| Compound | Space group | Case | Method | Remark | Substitution energy [eV] |
|---|---|---|---|---|---|
| Ga2NP | #1 | S on the P site (S_P) (site 2 of 2), 1 in every 8 substituted | MACE-MPA-0 (machine-learned potential) | - | -0.55 |
| hexagonal GaTe | P63/mmc | Rh substituting for Te, 1 in 16 | OFR2 | doubtful: it includes the strain energy of another functional's geometry | 2.43 |
| Sn4AuSb3 | #31 | In on the Sn site (In_Sn) (site 1 of 3), 1 in every 16 substituted | r2SCAN+SOC | doubtful: it includes the strain energy of another functional's geometry | -0.22 |
| ordered Hg0.5Zn0.5Te | #3 | Cd on the Zn site (Cd_Zn) (site 2 of 2), 1 in every 6 substituted | MACE-MPA-0 (machine-learned potential) | - | 0.01 |
| Al3YC3 | #194 | Ge on the Al site (Ge_Al) (3-fold site), 1 in every 24 substituted | PET-OMAD-S (machine-learned potential) | - | 1.59 |
| PtRb3H5 | #127 | Ga on the Pt site (Ga_Pt), 1 in every 4 substituted | r²SCAN | doubtful: two programs disagree under PBEsol | 2.49 |
| Sn6AuCo | #148 | Pd on the Au site (Pd_Au), 1 in every 4 substituted | GGA-PBEsol | - | -0.30 |
| Sn2Pb4S3Se3 | #1 | Tl on the Pb site (Tl_Pb) (site 4 of 4), 1 in every 8 substituted | mBEEF | doubtful: it includes the strain energy of another functional's geometry | 0.43 |
| LiH2OCl | #51 | Se on the Cl site (Se_Cl), 1 in every 8 substituted | r²SCAN | - | 3.25 |
| GeBi4Te7 | #164 | Hg on the Bi site (Hg_Bi) (site 1 of 2), 1 in every 12 substituted | r2SCAN+rVV10 | - | 0.96 |
| Ta2Co2Al | P4/mbm | Ga substituting for Al, 1 in 6 | GGA-PBEsol | - | 0.21 |
| SnTi3 | #221 | Cu on the Ti site (Cu_Ti), 1 in every 24 substituted | r2SCAN+rVV10 | doubtful: it includes the strain energy of another functional's geometry | 0.48 |